Cs2ZnSe2 [Ibam, no. 72]; r²SCAN+rVV10; average volume per atom 34.9 Å³/atom
Sn3GeO8 [Immm, no. 71], interstitial Cu; r²SCAN, against HSE06's band edges; ionization energy of the deepest defect level, measured from the nearer band edge 0.59 eV
LaRhSi3 [I4mm, no. 107]; DFT-r2SCAN; bulk modulus B_0 122 GPa
BaCu3O4(001) surface [Cmmm, no. 65]; RPBE (remark: on (001), next to Ba, Cu and O); dissociative adsorption barrier of gas-phase H2 (RPBE) 0.79 eV; E_TS for H2 dissociation in RPBE 0.79 eV
LiInS2 [Pna21], (010) surface; r²SCAN+rVV10; surface energy per unit area 0.64 J m-2
Ba7HfTa8O16N8 [Pmm2, no. 25]; DFT-HSE06; calculated energy gap 0.00 eV
RaSr7Cu16Si8Se32(001) surface [I222, no. 23]; DFT-r2SCAN; surface energy per unit area 0.32 J m-2
LiMn2Al8 [Cm, no. 8]; DFT-r2SCAN; formation energy per atom -0.16 eV atom⁻¹
Fe3Sn4(510) surface [C2/m, no. 12]; RPBE; work function 4.08 eV
RbScS2 [R-3m, no. 166], P replacing S; r²SCAN+rVV10, against HSE06's band edges; ionization energy of the deepest defect level, measured from the nearer band edge 1.07 eV; donor CTL below the CB minimum 1.88 eV; dopant acceptor level above the VBM 1.07 eV
Li2BaGeO4(100) surface [I-42m, no. 121]; r²SCAN+rVV10; surface energy per unit area 1.01 J m-2
ZrIrSn [P-62m, no. 189]; DFT-PBEsol; mass per unit volume 11.79 g/cm3; energy relative to competing phases 19 meV atom⁻¹; density of states at the Fermi level 0.16 per eV per atom
Tb7CoI12 [R-3, no. 148]; r²SCAN+rVV10; average volume per atom 36.4 Å³/atom
Cd3BeSe4 [I-42m, no. 121], neutral Se vacancy defect; r²SCAN+rVV10; change in net magnetic moment per vacancy 0.00 μB
NaHf4N5(001) surface [I4/m, no. 87]; DFT-r2SCAN; surface energy per unit area 1.31 J m-2
Sr6Ga7O16 [I-43d], (100) surface; DFT-r2SCAN; r2SCAN molecular adsorption energy of CH4 -0.27 eV